{"formula": "Zr₂GeSiO₈", "sg": "P3", "case": "+1.5% [112̄0] uniaxial strain", "xc": "DFT-PBEsol", "directionally averaged hole effective mass (harmonic mean) [m0]": 2.268, "strain energy [meV/atom]": 0.657, "tension-positive uniaxial stress [GPa]": 0.701}